PBEsol ΔSCF on r2SCAN+rVV10 geometries predicts that a Sn atom (bonded to 4 Cl, and to O of the surface) of intact adsorbed SnCl4 on α-cristobalite SiO2(101) with 4.9 single silanols per nm² (coverage 0.61 per nm²) (remark: not checked against measurements) has a tin 3d5/2 core-electron binding energy shift (ΔCEBE) from Sn bonded to 4 Cl in gaseous SnCl₄ of -1.09 eV.